Calculated properties

- Ag2RhBr6 (P-31m), neutral Br vacancy, supercell of 27 atoms: r2SCAN+rVV10 N(E) within ~0.4 eV of EF 0.675 states/eV per atom
- Sc4As3Te (Cmmm), Mo substituting for Sc (next to 5 As and 1 Te), 1 in 16: GGA-PBEsol N(E) within ~0.4 eV of EF 0.348 states/eV per atom
- MoIrSi (Pnma), As substituting for Si, 1 in 8: DFT-LDA N(E) within ~0.4 eV of EF 0.697 states/eV per atom
- Mg2Au4Sn (C2/m), Ag substituting for Au (next to 8 Au and 6 Mg), 1 in 24: MS0 (remark: doubtful) N(E) within ~0.4 eV of EF 0.291 states/eV per atom
- BaCu3O4 (Cmmm), Na on the Ba site, on 1 of 4 sublattice sites: GGA-PBEsol N(E) within ~0.4 eV of EF 0.334 states/eV per atom, electron spin polarization in an energy window around EF 6.70 %, net spin magnetization integrated over the cell 1.538 μ_B, maximum site-projected spin moment 0.231 μ_B
- Ti3In (Pm-3n): MS-PBEl N(E) within ~0.4 eV of EF 1.358 states/eV per atom
- Ta4Nb3V (P4/mmm): GGA-PBEsol N(E) within ~0.4 eV of EF 1.400 states/eV per atom
- Fe3Co5 (P4mm), Mo on the Fe site (site 1 of 3), on 1 of 12 sublattice sites: GGA-PBEsol N(E) within ~0.4 eV of EF 1.020 states/eV per atom, electron spin polarization in an energy window around EF -47.34 %, net spin magnetization integrated over the cell 59.53 μ_B, maximum site-projected spin moment 2.686 μ_B
- Sb3Se4 (R-3m): DFT-LDA N(E) within ~0.4 eV of EF 0.374 states/eV per atom
- Zr3Pt2PdZn3 (P31m): r2SCAN+SOC N(E) within ~0.4 eV of EF 0.576 states/eV per atom
- Y2Sc2GeBiTe2 (P2/m): r2SCAN+SOC N(E) within ~0.4 eV of EF 0.355 states/eV per atom, mixing energy relative to Sc4GeBiTe2 and Y4GeBiTe2 in the P2/m structure 39.76 meV atom⁻¹
- Y2IrNi (P4/mmm), neutral Ir-on-Ni antisite, 32-atom cell: GGA-PBEsol N(E) within ~0.4 eV of EF 0.529 states/eV per atom
- 2H-niobium disulfide, vanadium on the Nb site, on 1 of 8 sublattice sites: GGA-PBEsol N(E) within ~0.4 eV of EF 0.659 states/eV per atom, electron spin polarization in an energy window around EF -3.96 %, maximum site-projected spin moment 1.400 μ_B
- Y2Zn2In (P4/mbm), Sc on the Y site, on 1 of 12 sublattice sites: GGA-PBEsol N(E) within ~0.4 eV of EF 0.755 states/eV per atom
- La2SeSTe4, neutral Se vacancy in a sheet, supercell of 32 atoms: r2SCAN meta-GGA N(E) within ~0.4 eV of EF 0.231 states/eV per atom
- Sr2Hg4In2BiSb (Cm): r2SCAN meta-GGA N(E) within ~0.4 eV of EF 0.264 states/eV per atom, mixing energy relative to SrHg2InBi and SrHg2InSb in the C2/m structure 0.445 meV atom⁻¹
- CaRu2P2 (I4/mmm), neutral C interstitial, 25-atom cell: r2SCAN+rVV10 N(E) within ~0.4 eV of EF 0.324 states/eV per atom
- Ta2CoIrGe2 (Cmm2): r2SCAN meta-GGA (remark: doubtful: the average over energy may be far from the value at the Fermi level itself, and can even change the other way) N(E) within ~0.4 eV of EF 0.402 states/eV per atom
- Ta2NbMoB4 (Amm2), neutral B vacancy (site 2 of 3), supercell of 24 atoms: GGA-PBEsol N(E) within ~0.4 eV of EF 0.247 states/eV per atom
- La3Sn4Bi (I4/mcm), Ga on the Sn site, on 1 of 16 sublattice sites: HSE06 hybrid DFT N(E) within ~0.4 eV of EF 0.457 states/eV per atom
- W4Mo3C7 (P-6m2), Hf on the W site (site 2 of 2), with 25% hafnium: HSE06 hybrid DFT N(E) within ~0.4 eV of EF 0.236 states/eV per atom
- ScTaC2 (Pmmn): DFT-LDA N(E) within ~0.4 eV of EF 0.161 states/eV per atom
- Ag4Al3 (R3), neutral Ag vacancy (site 2 of 2), 28-atom cell: HSE06 hybrid DFT N(E) within ~0.4 eV of EF 0.258 states/eV per atom
- V2W3N5 (Cm): AM05 N(E) within ~0.4 eV of EF 0.512 states/eV per atom